Task: estimate the DFT-r2SCAN result for Ir at the Mo(001)/TiN(001) coincidence interface (solute coverage 1 atom per 0.79 nm², 8:9 coincidence cell, 45° rotation, TiN strained -0.7% and -0.7%) (remark: not checked against measurements; an idealized interface, with no sites tried inside the TiN; may not be fully relaxed).
Answer: free-surface segregation energy of a solute from a substitutional site in bulk Mo to the Mo fracture surface (negative if bound) -1.27 eV

Q: What does r²SCAN+rVV10 give for Ag dopant at the coincidence-site-lattice interface between Mo(110) and two stacked graphene sheets (one solute atom in 1.12 nm², cells matched 16:22 at the surfaces, in-plane twist 6.2°, graphene strains -0.1% and -2.6%) (remark: not checked against measurements; an idealized interface, with no sites tried inside the graphene)?
A: The free-surface segregation energy of a solute from a substitutional site in bulk Mo to the Mo fracture surface (negative if bound) is -1.88 eV.

Q: What does DFT-r2SCAN give for tin at the coincidence-lattice interface between the (110) face of Mo and the (0001) face of Ti (Γ = 1/1.05 atoms/nm², 15:14 interface supercell, twisted by 0.4°, Ti lattice strained 1.4% and -0.6%) (remark: not checked against measurements; an idealized interface, with no sites tried inside the Ti; the partner has distorted; a lower, rearranged form isn't counted; the host has moments that may be an artifact)?
A: The energy change on moving the solute from a substitutional site in bulk molybdenum to the titanium fracture surface (negative if bound) is -1.63 eV.